First-principles data

crystal, symmetry, system, method, remark, result, experiment
YB₆, #221, ε_biax = +1.5% in the (111) plane, DFT-r2SCAN, -, length of lattice vector a 4.107 angstrom; calculated density 3.688 g/cm3; mean nearest-neighbour distance 1.822 angstrom; shortest center-to-vertex distance in the Y coordination polyhedron 2.945 angstrom; longest Y–neighbour distance in the first coordination sphere 3.047 angstrom; (111) out-of-plane strain -1.788 %, "unstrained YB6 (CaB6 type, Pm-3m): a = 4.1 Å (polycrystal, Y-rich phase boundary); unstrained YB6 (Pm-3m): density = 3.7 g/cm³"
LiAlSn₂O₆, #146, ε_biax = -1.2% in the (0001) plane, DFT-PBEsol, -, calculated electronic band gap 2.63 eV, -
HfZrO₄, #59, -, DFT (LDA), -, calculated Eg^dir 4.164 eV, -
SrH₂, #225, -, GW (G0W0@PBEsol), -, calculated Eg^dir 4.846 eV, -
HfZrN₂, #123, ε_biax = +1% in the (100) plane, DFT-PBEsol, -, D(E) averaged from about 0.2 eV below to about 0.2 eV above EF 0.304 states/eV per atom; mean magnitude of the group velocity on the Fermi surface 10.25 10⁵ m/s; total energy per atom referenced to zero strain 3.767 meV per atom; average in-plane stress (tensile positive) 5.255 GPa, -
Ga₃AlAs₄, #156, uniaxially strained by +1.5% along [0001], GFN1-xTB (tight binding), without LO-TO splitting, highest Γ-point phonon frequency 319 1/cm, -
TiAlN, #119, -, DFT-PBE, -, volume per atom 12.0 Å^3/atom, -
Nb₃AsP₂, #8, ε_biax = +2.25% in the (001) plane, DFT-PBE, -, longest P–neighbour distance in the first coordination sphere 2.609 angstrom; (001) out-of-plane strain -1.744 %, -
ScNi₆Al₆, #71, -, DFT-PBE, -, volume per atom 13.2 Å^3/atom, -
NbWSe₄, #187, ε_biax = -3.6% in the (0001) plane, WC, -, D(E) averaged from about 0.2 eV below to about 0.2 eV above EF 0.535 states/eV per atom, -
Ti₂Si₃C₅, #160, ε_biax = +1.2% in the (0001) plane, DFT-r2SCAN, -, total energy per atom referenced to zero strain 4.340 meV per atom; average in-plane stress (tensile positive) 5.091 GPa, -
H₂ZnSO₅, #2, ε_biax = -2.4% in the (100) plane, PBEsol+D3(BJ), doubtful: the differences between the cells may be largely numerical noise or rounding, directional harmonic mean hole mass ⟨1/mh*⟩⁻¹ 2.304 m_e, -
Co₂Ni, #129, -, DFT-PBEsol, -, D(E) averaged from about 0.2 eV below to about 0.2 eV above EF 1.077 states/eV per atom; near-EF spin polarization -71.93 %; maximum local spin moment 1.738 Bohr magnetons, -
cubic Cs₃Sb, -, "-3% uniaxial deformation along [110], cell otherwise fixed", PBE+rVV10L, -, effective mass of electrons 0.15 m_e, -
Y2Ag2V3O10, I4/mmm, -, PBE+U, -, length of lattice vector a 3.859 angstrom; lattice constant c 29.08 angstrom, -
Be₂Cd₂Se₃Te, #25, -, DFT-PBE, doubtful, average ε∞ 7.475; long-wavelength refractive index n∞ averaged over polarisation directions 2.734, -
hcp Y, #194, at 8 gigapascals, DFT-r2SCAN, -, calculated electronic band gap 0.00 eV, "Y (α, P63/mmc) at ambient pressure: band gap = 0 eV (a metal, no gap)"
Ga₄AlAs₅, #44, uniaxially strained by -2.25% along [100], revPBE+D3(BJ), -, calculated electronic band gap 0.70 eV, "Al0.2Ga0.8As (alloy, F-43m): band gap = 1.76 eV (film, low temperature, -400 mV bias, photocurrent onset)"
KBaFe4As4, C2/m, -, SCAN, -, D(E) averaged from about 0.2 eV below to about 0.2 eV above EF 0.625 states/eV per atom; near-EF spin polarization -2.45 %; maximum local spin moment 2.229 Bohr magnetons, -
InGa₃Sb₄, #25, -, PET-OMAD-S (machine-learned potential), -, heat of formation -0.10 eV per atom, -
InGa₃Al₂P₆, #6, -, DFT-PBE, doubtful, directional harmonic mean hole mass ⟨1/mh*⟩⁻¹ 0.406 m_e, -
WMoSe₄, -, "two-dimensional (2D) nanosheet, uniaxially strained by +1.5% along a shortest lattice vector", revPBE, -, effective mass of electrons 0.45 m_e, -
HgZnSe₂, #186, -, DFT-r2SCAN, doubtful: it includes the strain energy of another functional's geometry, heat of formation -0.53 eV per atom, -
cubic perovskite PbSnO₃, -, at 5 gigapascals, DFT-PBEsol, -, Poisson's ratio from the Hill-averaged bulk and shear moduli 0.284; vL (polycrystal) 5.747 km s⁻¹; aggregate shear-wave velocity VS 3.154 km s⁻¹; Debye temperature derived from elastic moduli 443.8 K, -
Au₄PdIn₂Sn, #25, -, DFT-PBE, -, volume per atom 20.8 Å^3/atom, -
rosiaite-type CaSb₂O₆, -, ε_biax = +0.8% in the (101̄0) plane, DFT-PBEsol, -, total energy per atom referenced to zero strain 0.851 meV per atom; average in-plane stress (tensile positive) 1.353 GPa, -
HfSSe, P2/m, "+1% uniaxial strain along [001], other dimensions held", HSE06@PBE, -, calculated Eg^dir 1.490 eV, -
Cs5Sr2Bi3, I4/mmm, -, PET-OMat-S (machine-learned potential), -, heat of formation -0.51 eV per atom, -
MnFeCo₃Ni₃, #99, ε_biax = +2.25% in the (001) plane, DFT-PBEsol, -, D(E) averaged from about 0.2 eV below to about 0.2 eV above EF 1.166 states/eV per atom; near-EF spin polarization -3.90 %; maximum local spin moment 2.658 Bohr magnetons; total energy per atom referenced to zero strain 7.722 meV per atom; average in-plane stress (tensile positive) 5.142 GPa, -
Ga₂AlSbAs₂, #8, ε_biax = -1% in the (001) plane, DFT-r2SCAN, -, longest Al–neighbour distance in the first coordination sphere 2.659 angstrom; (001) out-of-plane strain 0.730 %, -
Ga₅Al₃As₈, #156, "P3m1 chemical order, 38% hetero-pairs", DFT-PBE, -, volume per atom 23.7 Å^3/atom, -
Pt₃TeS₂Se₃, -, "two-dimensional (2D) nanosheet, -1% in-plane biaxial strain", DFT-PBEsol, -, valence band maximum below the vacuum level 5.61 eV, -